DFT results

Ti4TaS5 (P-6m2) was studied in PBEsol, where its density equals 6.14 g cm⁻³ and its Fermi-level density of states equals 0.48 per eV per atom.